crystal  symmetry  case  functional  result
cubic CuZnGe  F4̄3m, cubic  -  r²SCAN  density of states within about 0.2 eV of the Fermi level 0.289 states/eV per atom; mean Fermi velocity 11.28 10⁵ m/s; Drude plasma energy (mean over directions) 8.124 eV; resistivity times mean free path, ρλ (mean over directions) 8.968 10⁻¹⁶ Ω m²
orthorhombic Ca₃Ag₂Cu  Cmmm, orthorhombic  -  BEEF-vdW  density of states within about 0.2 eV of the Fermi level 0.798 states/eV per atom
ZrTi3Ge2  I4mm  -  HSE  density of states within about 0.2 eV of the Fermi level 0.752 states/eV per atom
tetragonal Ta₂NbIn  P4/mmm, tetragonal  -  GGA-PBEsol  density of states within about 0.2 eV of the Fermi level 0.560 states/eV per atom; shear modulus (Hill average) 74.66 GPa; Young's modulus (Hill average) 194.3 GPa; elastic constant C11 249.2 GPa; elastic constant C12 141.9 GPa; elastic constant C13 122.6 GPa
hexagonal Ca₂Cu₂SiGe  P6̄m2, hexagonal  lattice fixed to that of Ca₂Zn₂SiGe  r²SCAN  density of states within about 0.2 eV of the Fermi level 0.810 states/eV per atom
orthorhombic PbSi₄C₂Ge₃  Imm2, orthorhombic  -  DFT-LDA  density of states within about 0.2 eV of the Fermi level 0.147 states/eV per atom
CoCuAl2  Imm2  -  GGA-PBEsol  density of states within about 0.2 eV of the Fermi level 0.358 states/eV per atom; mean Fermi velocity 4.780 10⁵ m/s; shear modulus (Hill average) 50.85 GPa; Young's modulus (Hill average) 137.8 GPa; Poisson's ratio (Hill average) 0.355; longitudinal speed of sound in a polycrystal 6.127 km/s
ScLiGaAl  Pmmm  -  AM05  density of states within about 0.2 eV of the Fermi level 0.495 states/eV per atom; mean Fermi velocity 4.972 10⁵ m/s
Ba2CuSe3  Immm  -  r²SCAN  density of states within about 0.2 eV of the Fermi level 0.121 states/eV per atom
orthorhombic V₂BC  Amm2, orthorhombic  -  N12  density of states within about 0.2 eV of the Fermi level 0.528 states/eV per atom; mean Fermi velocity 3.748 10⁵ m/s
hexagonal YAu₄Sn  P6/mmm, hexagonal  -  r2SCAN+SOC  density of states within about 0.2 eV of the Fermi level 0.420 states/eV per atom
tetragonal SrLiZn  P4/nmm, tetragonal  -  WC  density of states within about 0.2 eV of the Fermi level 0.835 states/eV per atom
tetragonal Y₂Ni₃P₄  P4̄m2, tetragonal  -  OFR2  density of states within about 0.2 eV of the Fermi level 0.318 states/eV per atom
CoMoN2  P63/mmc  -  DFT-LDA  density of states within about 0.2 eV of the Fermi level 0.702 states/eV per atom; spin polarisation near the Fermi level -79.41 %; largest spin moment on one atom 2.337 μB
trigonal MnNi₃Ga₂  P3̄m1, trigonal  +1.5% (0001) biaxial strain  PBEsol+SOC  density of states within about 0.2 eV of the Fermi level 0.616 states/eV per atom; largest spin moment on one atom 3.393 μB; largest orbital moment on one atom, in size 0.014 μB
Hf2NbN2  R-3m  -  OFR2  density of states within about 0.2 eV of the Fermi level 0.400 states/eV per atom